We ran HSE06 on Fe on Sn's site in rutile SnO2 in P42/mnm (charge -1, spin 5/2, about D2h symmetry, nucleus: Sn with 6 O at 2.05 to 2.07 Å, 4.76 Å from the atom with the most spin, mean of 4 alike) (remark: the isotropic part lacks core polarization) and found that its principal ¹¹⁹Sn hyperfine value (smallest in size) is 0.15 MHz, its principal ¹¹⁹Sn hyperfine value (middle in size) is 0.90 MHz and its principal ¹¹⁹Sn hyperfine value (largest in size) is 0.91 MHz.